pristine (0001) facet of α-phase Al$_2$O$_3$, surface Al atom (bonded to 3 O, and to O of the adsorbate; 0.5 Å above the adsorbate-free surface's top heavy atom) beside intact adsorbed CO2, adsorbed at a surface density of 0.73 × 10¹⁴ per cm²
functional: HSE06 ΔSCF on r²SCAN+rVV10 geometries
Al 2p3/2 core-level shift with respect to the substrate line: 1.02 eV